Computed values

a-SiO₂ substrate with 4.1 Si-CH₃ sites per square nanometre, tricarbonyl(trimethylenemethane)ruthenium adsorbed, 1.45 nm² cell | transition-state theory on rev-vdW-DF2//r2SCAN+rVV10 (remark: not checked against measurements; one patch of a glass that a learned potential made; the slab may have a lower form) | base-10 logarithm of the rate constant for desorption of the intact molecule in s⁻¹ at 150 °C: 12.4